{"compound": "W substituting for Al at the Σ5 (310)[001] symmetric tilt grain boundary in RuAl with the CsCl structure", "system": "one solute atom per 0.84 nm²", "method": "GGA-PBEsol", "remark": "not checked against measurements", "solute segregation energy to the energetically preferred site from a substitutional site in bulk RuAl (negative if bound) [eV]": 0.41}